First-principles data

DD-r2SCAN run on 4H-SiC, Cl_C-F_i associate, most stable configuration of each charge state (remark: not checked against measurements) finished: transition level above valence band (+1/0) = 2.65 eV, pressure coefficient of the transition level's height above the valence band (+1/0) = 5 meV/GPa, pressure coefficient of the transition level's depth below the conduction band (+1/0) = -2 meV/GPa